Simulation summary

TaCo<sub>5</sub> (Cmmm, #65) / PBEsol / density of states within about 0.4 eV of the Fermi energy 1.123 states/eV per atom / near-E<sub>F</sub> spin polarization -32.78 % / largest local spin magnetic moment μ<sub>spin</sub> 1.236 μB
Ni<sub>3</sub>Ga (Pm-3m, #221) / mBEEF / density of states within about 0.4 eV of the Fermi energy 0.568 states/eV per atom / near-E<sub>F</sub> spin polarization -51.13 % / largest local spin magnetic moment μ<sub>spin</sub> 0.374 μB
Au5Ag (P2/m) / BEEF-vdW / density of states within about 0.4 eV of the Fermi energy 0.296 states/eV per atom
BaIrRhB<sub>2</sub> (F222, #22) / HSEsol / density of states within about 0.4 eV of the Fermi energy 0.173 states/eV per atom
TaNb<sub>5</sub>C<sub>3</sub> (Cm, #8) / LDA / density of states within about 0.4 eV of the Fermi energy 0.484 states/eV per atom
Ca<sub>5</sub>NbO<sub>6</sub> (C2/m, #12), +1.2% uniaxial strain along [100] / WC / density of states within about 0.4 eV of the Fermi energy 0.476 states/eV per atom
Si<sub>2</sub>GeC (P-4m2, #115) / PBEsol / density of states within about 0.4 eV of the Fermi energy 0.197 states/eV per atom
V<sub>3</sub>Zn<sub>6</sub>Al<sub>2</sub>Ga (C2/m, #12), at 8 GPa / BEEF-vdW / density of states within about 0.4 eV of the Fermi energy 0.386 states/eV per atom
Au<sub>3</sub>PO<sub>4</sub> (P-3m1, #164) / LDA / density of states within about 0.4 eV of the Fermi energy 0.520 states/eV per atom
CuPt-type GaSb<sub>0.5</sub>As<sub>0.5</sub>, 1 + 1 superlattice / BLYP / density of states within about 0.4 eV of the Fermi energy 0.085 states/eV per atom
Ti<sub>2</sub>RuSi<sub>2</sub> (C2/m, #12) / LDA / density of states within about 0.4 eV of the Fermi energy 0.734 states/eV per atom
Ti4GeSi7 (P4mm) / LDA / density of states within about 0.4 eV of the Fermi energy 0.813 states/eV per atom